We ran r2SCAN meta-GGA on Ru$_{5}$NbZr$_{4}$ (space group P4/mmm) and found that its unscreened plasma energy of free electrons is 4.16 eV, its least unscreened plasma energy over polarisations is 3.43 eV, its lowest plasmon is 11.63 eV, its sunlight absorbed by an opaque piece is 43 %, its daylight through a 10 nm film is 18 % and its width of hyperbolic range is 0.00 eV.
We ran r2SCAN meta-GGA on Al$_{9}$Ni$_{3}$Dy (space group R32) and found that its unscreened plasma energy of free electrons is 3.41 eV, its least unscreened plasma energy over polarisations is 3.21 eV, its lowest plasmon is 16.30 eV, its sunlight absorbed by an opaque piece is 48 %, its daylight through a 10 nm film is 18 % and its width of hyperbolic range is 0.00 eV.
When AlMo$_{2}$Si$_{3}$ (space group P4mm) is calculated with r2SCAN meta-GGA, the unscreened plasma energy of free electrons is 3.18 eV, the least unscreened plasma energy over polarisations is 2.09 eV, the lowest plasmon is 21.02 eV, the sunlight absorbed by an opaque piece is 57 %, the daylight through a 10 nm film is 31 % and the width of hyperbolic range is 0.00 eV.
We ran r2SCAN meta-GGA on Ga$_{3}$RhNi$_{2}$Hf$_{3}$ (space group P$\bar{6}$2m) and found that its unscreened plasma energy of free electrons is 2.92 eV, its least unscreened plasma energy over polarisations is 1.23 eV, its lowest plasmon is 17.56 eV, its sunlight absorbed by an opaque piece is 49 %, its daylight through a 10 nm film is 18 % and its width of hyperbolic range is 0.23 eV.